We ran PBEsol on rhombohedral Cd1 Mg1 O6 Sn2 (R3, no. 146) and found that its hole mass (harmonic mean over directions) is 2.279 m_e.